First-principles data

When Bi2GeO5 (Cm) is calculated with DFT (r2SCAN), the formation energy per atom is -1.42 eV atom⁻¹.

We ran r2SCAN+rVV10 on FrSnSb (P63mc) and found that its formation energy per atom is -0.41 eV atom⁻¹.